Computed values

Ga₅BSb₆ in Pmm2; HISS+SOC; calculated smallest direct gap: 0.746 eV
La₄NiAl₃ in Pmm2; DFT-PBEsol; density of states within about 0.2 eV of the Fermi level: 1.081 states/eV per atom
Cd₂HgSTe₂ in I-4m2; DFT-PBEsol; volume: 30.9 Å³ per atom
rutile HfO₂, ε_biax = -2% in the (001) plane; PET-OMat-S (machine-learned potential); energy relative to the unstrained cell: 11.81 meV/atom; mean in-plane stress, positive in tension: -7.599 GPa
In₅P₂As₃ in I-4m2; MACE-MPA-0 (machine-learned potential); volume: 28.4 Å³ per atom
LiCd₂Ti₆C₃ in Cm; PET-OMat-S (machine-learned potential); transverse speed of sound in a polycrystal: 3.109 km/s; elastic Debye temperature: 418.0 K
TaPd₆Sb in P4/mmm; PET-OMAD-S (machine-learned potential); shear modulus (Hill average): 57.79 GPa; Young's modulus (Hill average): 156.9 GPa; elastic constant C11: 246.2 GPa; elastic constant C12: 131.8 GPa; elastic constant C13: 159.9 GPa; elastic constant C33: 256.6 GPa
K₄Cu₄Se₃S in Imm2; vdW-DF-cx (remark: doubtful: it includes the strain energy of another functional's geometry); formation energy: -0.73 eV per atom
Ru3PtCu2Al6 in I4mm; HISS (remark: doubtful: the cell and its end members may not have kept one structure); energy of mixing from Ru2CuAl3 and Pt2CuAl3 in the P4/mmm structure: -30.96 meV/atom
SrIrZn₂ in R3m, (0001)-plane biaxial strain: -4.5%, cell clamped out of plane; SG4; calculated band gap: 0.00 eV
Sr₄ZnCuO₆ in C2/m; DFT (r2SCAN); mean distance from the Sr site to its 7 nearest neighbours: 2.602 Å
Cd₃Zn₂S₃Se₂ in R3m; DFT-PBEsol (remark: doubtful); mean electronic relative permittivity: 6.863; long-wavelength refractive index (mean over directions): 2.620